Simulation summary

When a 2D sheet of WReS2Te2 (Pm, no. 6) (2-layer stack) is calculated with r²SCAN+rVV10, the average DOS within approximately ±0.2 eV of the Fermi level is 0.407 states/eV per atom.
When TiW(001) surface (P2_1/m, no. 11) (t_film = 20.5 Å) is calculated with DFT-PBEsol, the average DOS within approximately ±0.2 eV of the Fermi level is 1.277 states/eV per atom.
When CdAlGaS4 (C2, no. 5) is calculated with mBJ (remark: doubtful), the harmonic mean of the directional hole effective masses is 2.507 mₑ.
We ran DFT-PBEsol on a (010)-oriented surface of titanium dioxide (TiO2) (Pnma, no. 62) (t_film = 7.5 Å) and found that its VBM depth below vacuum is 7.76 eV. Measurements on TiO2 (phase not stated) find an ionisation energy of 7.3 eV.
We ran DFT-PBE on In2GaAlAs4(010) surface (Cm, no. 8) (t_film = 6.2 Å) and found that its VBM depth below vacuum is 4.93 eV.
We ran HSE06@PBE on a (001) film of CaMoO4 (about 8 Å thick, with S for the outermost O) and found that its theoretical Eg (direct) is 2.903 eV.
We ran DFT-r2SCAN on a neutral aluminum-on-hafnium antisite defect in HfZr2AlC4 (Pmmm, no. 47) (32-atom cell, μi = μi(pure element)) and found that its defect formation energy is 4.05 eV.
When a neutral nitrogen vacancy in tantalum nitride (TaN) (P6_3/mmc, no. 194) (supercell of 36 atoms, under nitrogen-rich conditions) is calculated with SevenNet-0 (machine-learned potential), the defect formation energy is 0.90 eV.